{"formula": "Ac3 O8 Ru1", "sg": "C2/m, monoclinic", "xc": "r2SCAN", "E_form [eV atom⁻¹]": -2.66}
{"formula": "Ga2 Ni3 Sr1", "sg": "P6/mmm, hexagonal", "xc": "r2SCAN", "worst-axis resistivity scaling figure of merit ρ0 × λ [×10⁻¹⁶ Ω m²]": 50.9}
{"formula": "Cd1 F6 Li2 Zn1", "sg": "R3, rhombohedral", "xc": "r2SCAN", "energy above hull (E_hull) [meV/atom]": 31, "atomisation energy per atom [eV atom⁻¹]": 3.86, "calculated density [g cm⁻³]": 4.62}
{"formula": "H6 Rh1 Y1", "sg": "R-3m, rhombohedral", "xc": "r²SCAN shifted to the HSE06 gap", "theoretical offset of the absorption onset above the band gap [eV]": 1.06, "E_onset (direct absorption, α = 10/μm) [eV]": 3.13, "absorption coefficient at 589 nm from direct transitions [per μm]": 0.00, "ideal solar cell efficiency η (thickness L = 0.5 μm, direct absorption) [%]": 2.9}
{"formula": "Li1 P1 Rh1", "sg": "P4/nmm, tetragonal", "xc": "r2SCAN", "bare intraband plasma frequency ħω_p [eV]": 4.06, "minimum unscreened plasma energy over polarizations [eV]": 2.13, "energy of the lowest plasmon mode [eV]": 18.94, "solar energy absorption of an opaque layer [%]": 56, "daylight transmittance of a 10 nm film [%]": 40, "spectral width of the indefinite-permittivity range [eV]": 0.00}
{"formula": "C6H7NO2S", "sg": "Pc, monoclinic", "xc": "r²SCAN+rVV10", "mean C Bader volume [Å³]": 11.2, "mean H Bader volume [Å³]": 5.3, "mean O Bader volume [Å³]": 17.3, "mean N Bader volume [Å³]": 16.8, "mean S Bader volume [Å³]": 5.6}
{"formula": "ThPtAl", "sg": "P-62m", "xc": "r2SCAN", "reflectivity at 450 nm [%]": 51, "reflectivity at 550 nm [%]": 56, "reflectivity at 633 nm [%]": 56, "reflectivity at 650 nm [%]": 58}
{"formula": "Al5 Ca3", "sg": "Cmcm, orthorhombic", "xc": "r2SCAN", "worst-axis resistivity scaling figure of merit ρ0 × λ [×10⁻¹⁶ Ω m²]": 75.4}